Calculated properties

With DD-r2SCAN, we obtain for a substitutional manganese impurity at the lanthanum site (Mn_La) in hexagonal La₂O₃ (P3̄m1, no. 164) (μ_tot(q = +4) = 2 μB, μ_tot(q = +3) = 1 μB) (remark: the spin is unsure; may be a broken-symmetry spin state; the host also self-traps holes; such barriers missed their lab check, and real ones can be far lower) a classical h⁺ capture barrier (CCD curve crossing, q_initial = +3) of 0.01 eV and a Marcus activation energy for hole capture by the defect in charge state +3 of 0.01 eV.
Calculations on Tc on Si's site in 4H-SiC (P63mc) (on the hexagonal site of Si, net spin 1 μB at charge 0 and 0 μB at charge -1) with HSE06 (remark: such barriers missed their lab check, and real ones can be far lower) yield an electron capture barrier Eb (classical, CCD, initial charge state q = 0) of 0.28 eV and a non-radiative electron-capture barrier by Marcus theory, starting from charge state 0 of 0.25 eV.
With HSE06, we obtain for a substitutional oxygen impurity at the nitrogen site (O_N) in beta-Si₃N₄ (P6₃/m, no. 176) (3-fold Si-coordinated N site, mean distance 1.73 Å, total magnetic moment 1 μB for q = 0 and 0 μB for q = -1) (remark: one charge is never the lowest (negative U); such barriers missed their lab check, and real ones can be far lower) an electron capture barrier Eb (classical, CCD, initial charge state q = 0) of 0.12 eV, a non-radiative electron-capture barrier by Marcus theory, starting from charge state 0 of 0.11 eV, a classical h⁺ capture barrier (CCD curve crossing, q_initial = -1) of 1.68 eV and a Marcus activation energy for hole capture by the defect in charge state -1 of 1.20 eV.
With HISS, we obtain for a substitutional magnesium impurity at the gallium site (Mg_Ga) in monoclinic Ga₂O₃ (at the Ga site with 6 O neighbors (average distance 2.00 Å), spin moment 2 μB in the +1 charge state and 1 μB in the 0 charge state, with the 0 charge state in a metastable structure) (remark: the carrier changes its orbital on the way; the host also self-traps holes; such barriers missed their lab check, and real ones can be far lower) a classical h⁺ capture barrier (CCD curve crossing, q_initial = 0) of 0.02 eV and a Marcus activation energy for hole capture by the defect in charge state 0 of 0.01 eV.
With DD-r2SCAN, we obtain for Ge on N's site in wurtzite AlN (P63mc) (net spin 1 μB at charge 0 and 0 μB at charge -1) (remark: such barriers missed their lab check, and real ones can be far lower) an electron capture barrier Eb (classical, CCD, initial charge state q = 0) of 2.07 eV and a non-radiative electron-capture barrier by Marcus theory, starting from charge state 0 of 2.03 eV.
With HISS, we obtain for Ag on Ti's site in rutile TiO2 (P42/mnm) (net spin 1 μB at charge -2 and 0 μB at charge -3) (remark: depends on the cell's size; the host also self-traps holes; from an extrapolated curve; such barriers missed their lab check, and real ones can be far lower) a classical h⁺ capture barrier (CCD curve crossing, q_initial = -3) of 1.04 eV.
With r²SCAN, we obtain for a substitutional rhodium impurity at the aluminum site (Rh_Al) in α-Al₂O₃ (R3̄c, no. 167) (μ_tot(q = -3) = 1 μB, μ_tot(q = -4) = 0 μB) (remark: one charge is never the lowest (negative U); an unsure charge correction; such barriers missed their lab check, and real ones can be far lower) an electron capture barrier Eb (classical, CCD, initial charge state q = -3) of 0.19 eV and a non-radiative electron-capture barrier by Marcus theory, starting from charge state -3 of 0.16 eV.
With r²SCAN, we obtain for a substitutional tungsten impurity at the hafnium site (W_Hf) in m-HfO₂ (total magnetic moment 2 μB for q = -2 and 1 μB for q = -3, metastable configuration at q = -2) (remark: one charge is never the lowest (negative U); the same atoms are lower as another defect; the carrier changes its orbital on the way; one vibration describes it poorly; such barriers missed their lab check, and real ones can be far lower) an electron capture barrier Eb (classical, CCD, initial charge state q = -2) of 0.41 eV.
With r²SCAN, we obtain for a substitutional rhenium impurity at the silicon site (Re_Si) in zinc blende Si₀.₅Ge₀.₅ (F4̄3m, no. 216) (alloy with ordered site occupancy, spin-only moment 1 μ_B at charge state 0, 0 μ_B at charge state -1) (remark: such barriers missed their lab check, and real ones can be far lower) an electron capture barrier Eb (classical, CCD, initial charge state q = 0) of 1.32 eV, a non-radiative electron-capture barrier by Marcus theory, starting from charge state 0 of 1.49 eV and a Marcus activation energy for hole capture by the defect in charge state -1 of 0.24 eV.
With DD-r2SCAN, we obtain for a substitutional cobalt impurity at the gallium site (Co_Ga) in wurtzite GaN (P6₃mc, no. 186) (μ_tot(q = +1) = 5 μB, μ_tot(q = 0) = 4 μB) (remark: such barriers missed their lab check, and real ones can be far lower) a classical h⁺ capture barrier (CCD curve crossing, q_initial = 0) of 0.00 eV and a Marcus activation energy for hole capture by the defect in charge state 0 of 0.00 eV.
Calculations on a substitutional ruthenium impurity at the gallium site (Ru_Ga) in zinc blende GaP (μ_tot(q = +1) = 0 μB, μ_tot(q = 0) = 1 μB) with r²SCAN (remark: from an extrapolated curve; such barriers missed their lab check, and real ones can be far lower) yield an electron capture barrier Eb (classical, CCD, initial charge state q = +1) of 1.34 eV.
Calculations on Ta on Si's site in diamond cubic Si (Fd-3m) (net spin 1 μB at charge 0 and 2 μB at charge -1) with HISS (remark: such barriers missed their lab check, and real ones can be far lower) yield an electron capture barrier Eb (classical, CCD, initial charge state q = 0) of 0.98 eV and a non-radiative electron-capture barrier by Marcus theory, starting from charge state 0 of 0.93 eV.